Computed values

Compound & Space group & System & Functional & DOS near EF (about ±0.2 eV) [states/eV per atom] \\
\hline
VB3 & R-3m & - & HSE03 & 0.273 \\
Mo2Ag2Cu & I4mm & +0.8% uniaxial strain along [001] & mBEEF & 0.674 \\